Computed values

We ran PBE on LaB6 [Pm-3m, cubic] (+1.5% shear strain between [110] and [001]) and found that its lowest zone-center optical phonon frequency (negative if imaginary) is 174.9 1/cm.